DFT results

C1 Sc1 Sn1 Zr1 (space group P-6m2, no. 187); rMS-RPBEl; near-Fermi-level density of states (DOS, window half-width ≈ 0.4 eV) 0.351 states/eV per atom